Calculations on SiBPN<sub>4</sub> in R3 with r2SCAN+SOC yield a spin-orbit-induced spin splitting in the valence band of 6 meV and a conduction-band spin splitting Δ<sub>c</sub> of 6 meV.